With r2SCAN, we obtain for Li3CmAs2 (space group P-3m1) a density of states at the Fermi level of 0.011 per eV per atom.
Calculations on monoclinic F₃Ni (space group P2/m) with r2SCAN+U+rVV10 yield a calculated minimum direct band gap of 3.48 eV.
Calculations on CaCrAl11 (space group C2/m) with r2SCAN yield a ρλ figure of merit along the worst transport axis of 28.0 ×10⁻¹⁶ Ω m².
With r2SCAN, we obtain for orthorhombic B₇IrY₃ (space group Cmcm) a small-sphere absorption in water over the 400–700 nm range of 13 μm²/μm³ and a small-sphere absorption in water over the 700–1350 nm range of 6.4 μm²/μm³.
Calculations on Li2AgPaCl8 (space group P-1) with r2SCAN+rVV10 yield a mean atoms-in-molecules (AIM) charge on Li of 0.90 e, a mean atoms-in-molecules (AIM) charge on Ag of 0.61 e, a mean atoms-in-molecules (AIM) charge on Pa of 2.67 e and a mean atoms-in-molecules (AIM) charge on Cl of -0.64 e.
With r2SCAN, we obtain for monoclinic Ag₂P₇ (space group C2/m) an elastic stiffness C11 of 107 GPa, an elastic stiffness C12 of 36.7 GPa, an elastic stiffness C13 of 37.1 GPa, an elastic stiffness C22 of 110 GPa, an elastic stiffness C23 of 25.1 GPa and an elastic stiffness C33 of 134 GPa.
Calculations on rhombohedral CaNbO₃ (space group R3c) with r2SCAN yield a CIELAB lightness of 36, a CIE 1976 a* coordinate of 50, a b* (CIELAB color) of 13 and a chroma C* of 52.
With r2SCAN, we obtain for tetragonal NbPd₁₄Ti (space group P4/mmm) a nearest-neighbour spacing d(Pd–Pd) of 2.72 angstrom, a minimum titanium–palladium bond distance d_min of 2.72 angstrom and a minimum niobium–palladium bond distance d_min of 2.73 angstrom.
Calculations on NiGe(BO3)2 (space group R-3) with r2SCAN+U yield an electric field gradient Vzz at O of -9.73 ×10²¹ V/m², an O quadrupolar asymmetry parameter ηQ of 0.60, an O NQCC (absolute value) of 6.02 MHz and a highest ν_NQR(O) of 1.70 MHz.
With r2SCAN, we obtain for hexagonal NiSb₂Zr₆ (space group P6̄2m) a ρλ figure of merit along the worst transport axis of 56.1 ×10⁻¹⁶ Ω m².
With r2SCAN, we obtain for RhIrP6 (space group C2/m) an average Bader volume per Rh atom of 15.7 Å3, an average Bader volume per Ir atom of 17.6 Å3 and an average Bader volume per P atom of 16.0 Å3.
Calculations on monoclinic F₆RuTl₂ (space group C2/m) with r2SCAN shifted to the HSE06 gap yield a long-wavelength index of refraction of 1.82, a high-frequency dielectric constant ε∞ of 3.31, an optical constant n at 589 nm of 1.86, a birefringence in the long-wavelength limit of 0.034, a birefringence Δn at 589 nm of 0.026 and a direct absorption onset at α = 1 μm⁻¹ of 2.52 eV.